crystal	case	functional	remark	log10 of the number of barrier crossings per second per free site from the gas at 1 Torr, 400 °C	log10 of the number of barrier crossings per second per free site from the gas at 1 Torr, 600 °C	log10 of the number of barrier crossings per second per free site from the gas at 1 Torr, 800 °C	log10 of the number of barrier crossings per second per free site from the gas at 1 Torr, 1000 °C	lg(k/s⁻¹), adsorbed state → TS, at 400 °C	lg(k/s⁻¹), adsorbed state → TS, at 600 °C
otherwise H-passivated Si(001)-2×1 surface	reaction SbH3(g) → SbH2* + H* (dissociative adsorption) at the two atoms of one dimer (bare Ge and bare Ge), A = 2.36 nm² per surface cell	transition-state theory on rev-vdW-DF2//r2SCAN+rVV10	r2SCAN+rVV10 missed its lab check on barriers	3.0	2.8	2.7	2.7	8.9	9.6